DFT results

* alpha-RuP$_4$ (010) surface [P2$_1$/c], thickness t = 4.7 Å: HSEsol (remark: doubtful: it includes the strain energy of another functional's geometry) specific surface energy 1.8 J/m^2
* SnRh$_2$Cr [I4/mmm], neutral Cr vacancy (V$_{\mathrm{Cr}}$), supercell size: 32 atoms: DFT-PBEsol spin polarization near E$_F$ 8.31 %, cell spin magnetic moment 2.59 μ_B, largest atomic spin magnetic moment 2.637 μ_B
* Mo$_2$WS$_5$Te [Cm], 2D sheet, 1L nanosheet: HSE12s (remark: doubtful) E$_{vac}$ − E$_{CBM}$ 3.6 eV
* Ga$_6$P$_5$Sb [P3m1], neutral Ga-on-P antisite (Ga$_{\mathrm{P}}$) (site 1 of 5), 48-atom cell, chemical potentials of the pure elements: MACE-MPA-0 (machine-learned potential) E$_{form}$ 1.3 eV
* ordered ScTe$_{0.5}$Se$_{0.5}$ (11$\bar{2}$0) surface [P$\bar{6}$m2], thickness t = 7.7 Å: DFT-PBEsol specific surface energy 0.9 J/m^2
* Zn$_6$GeO$_8$ [Fm$\bar{3}$m]: DFT (LDA) harmonic average of the effective mass of holes over crystal directions 0.795 m_0
* NiWP2 [P63/mmc], (10-10) surface, 11.5 Å film: DFT-r2SCAN average nearest-neighbor distance 2.309 Å, z$_{max}$ − z$_{min}$ of the slab's atomic positions 10.71 Å, closest atom–atom distance 2.204 Å
* InAl$_2$B$_3$P$_3$Sb$_3$ [P31m]: DFT-HSE06 mean atomic volume 20 Å^3/atom
* Zn$_6$Y$_2$Ge$_3$ (10$\bar{1}$0) surface [P$\bar{6}$2m], thickness t = 19.4 Å: DFT-HSE06 work function 3.7 eV
* ThSb, slab cut parallel to the (110) plane, ca. 11 Å thick: DFT-PBEsol mean density of states in a window of roughly ±0.2 eV centred on E$_F$ 0.900 states/eV per atom
* AuKTe$_2$ (100) surface [P4/mbm], thickness t = 12.1 Å: WC (remark: doubtful: it includes the strain energy of another functional's geometry) specific surface energy 0.1 J/m^2
* Au4Ag3Cd2 [C2/m]: DFT-r2SCAN (remark: doubtful) mean density of states in a window of roughly ±0.4 eV centred on E$_F$ 0.245 states/eV per atom